{"formula": "Ti4S6TeSe", "sg": "Cm, #8", "xc": "MACE-MPA-0 (machine-learned potential)", "remark": "doubtful: it includes the strain energy of another functional's geometry", "mixing enthalpy with respect to Pm Ti2S3Se and Pm Ti2S3Te [meV per atom]": 1.976}